Simulation summary

- o-hafnia (space group Pca21), La–Y complex (La_Hf–Y_Hf), charge -1, spin 1/2, about C1 symmetry, nucleus: La with 8 O at 2.29 to 3.08 Å, part of the defect, 2.29 Å from the atom with the most spin: DD-PBE0 on HSE06 geometries (remark: this charge is never the stable one; the electron may be partly the host's own; the isotropic part lacks core polarization) ¹³⁹La isotropic hyperfine coupling constant 142 MHz, b(¹³⁹La) (A∥ = a_iso + 2b) 55.6 MHz